Simulation summary

Task: estimate the DFT (LDA) result for an In dopant on an Al site (In_Al) (next to 4 As) in ordered Ga0.25Al0.75P0.5As0.5 (P-4m2) (1-in-12 replacement).
Answer: calculated widest gap in the density of states around EF 1.402 eV and calculated energy separation between the highest filled and lowest empty states 1.402 eV